According to r2SCAN+rVV10, AsCsRbTe3Tl (P213, #198) has a magnetic moment of 0.0 μB per atom.
According to DFT-r2SCAN, Na6CaBi2Mg2HgO12 (P2) has a magnetic moment of 0.0 μB per atom.
At the DFT-HSE06 level, AlGe2As (I-42d) shows a magnetic moment of 0.0 μB per atom.
At the HSE06+D3 level, BeLiN (P63/mmc, #194) shows a magnetic moment of 0.0 μB per atom.
At the r2SCAN+U level, As6Ni17O32 (P2/m, #10) shows a magnetic moment of 0.0 μB per atom.
According to DFT-r2SCAN, Nb2InN (P63/mmc) has a magnetic moment of 0.0 μB per atom.
At the r2SCAN+U level, Cr3Fe2Hg4In3O16 (R-3m, #166) shows a magnetic moment of 0.0 μB per atom.
According to DFT-HSE06, calcium metaborate-I has a magnetic moment of 0.0 μB per atom.